We ran non-SCC DFTB (tight binding) on β-cristobalite SiO$_2$ in I-42d, No. 122 and found that its energy relative to the P41212 phase is -0.63 meV per atom.